Compound, Case, Functional, Remark, "log10(net TOF / s⁻¹) at 150 °C, without competing reactions", "log10(net TOF / s⁻¹) at 250 °C, without competing reactions", "log10(net TOF / s⁻¹) at 350 °C, without competing reactions"
clean TiN(100) surface, "reaction [C4H10O3P]* + Ru(PhEt)(Et-chd) → [C4H10O3P]Ru(PhEt)* + Et-chd (Ru(PhEt)(Et-chd) = (1-ethyl-1,4-cyclohexadiene)(ethylbenzene)ruthenium) at a full inhibitor layer of butylphosphonic acid (bound by BuPO3H2 → PC4H10O3* + ½ H2; 5.6 per nm²), A = 1.78 nm², P = 10 Pa", transition-state theory on rev-vdW-DF2//r2SCAN+rVV10, "not checked against measurements; from a constrained structure, not a true saddle; its electronic state is in doubt; the final products' energy is unknown; with estimated vibrations", -105.8, -85.8, -72.2